a learned potential, on slabs that it relaxed and DFT didn't gives orthorhombic Rb2Zn3GeAs4 (C222) a mean surface energy of the equilibrium shape, from slabs that a learned potential relaxed and DFT didn't of 0.45 J/m², a share of the equilibrium shape on its main form of face, from slabs that a learned potential relaxed and DFT didn't of 67 %, a flatness of the equilibrium shape, from slabs that a learned potential relaxed and DFT didn't of 1.531, an elongation of the equilibrium shape, from slabs that a learned potential relaxed and DFT didn't of 1.02 and a sphericity of the equilibrium shape, from slabs that a learned potential relaxed and DFT didn't of 0.89.
HSE06 with spin-orbit coupling predicts that AgMg2GaTe4 (I-42m) has an overall share of the valence edge's spins on one axis in HSE06 of 50 %, a spin splitting at the conduction edge in HSE06 of 0.000 meV, a linear coefficient of the conduction edge's spin splitting in HSE06 of 0.05 eV Å, a share of Rashba's pattern in the conduction edge's spins in HSE06 of 0.00 %, a share of the conduction edge's spins on one axis in HSE06 of 50 % and an overall share of the conduction edge's spins on one axis in HSE06 of 50 %.
DFT-LDA predicts that orthorhombic Mg2Ag5Al (Pbam) has a density of 7.90 g/cm³, an energy above competing phases of 3 meV/atom and a states at Fermi level of 0.26 per eV per atom.
HSE06 hybrid DFT predicts that orthorhombic Mg2CdO3 (Cmc21) has an energy of formation of -2.15 eV per atom.
r2SCAN meta-GGA gives the (100) surface of Fe11Os5 (P4/mmm) a surface energy of 3.00 J/m².
r2SCAN meta-GGA gives SnGeO4 (Cmmm) a density of 6.62 g/cm³, an energy above competing phases of 51 meV/atom and a cohesive energy of 4.88 eV/atom.
RPBE predicts that the (111) surface plane of β-tungsten monoboride (Cmcm) (slab: large) has an adsorption energy of O by RPBE of -0.595 eV.
the study of a defect (r2SCAN, against HSE06's band edges) predicts that nickel on the indium site (NiIn) in bixbyite indium(III) oxide (Ia-3) has a defect's formation energy in mid-gap, under the growth that favours it of 0.75 eV.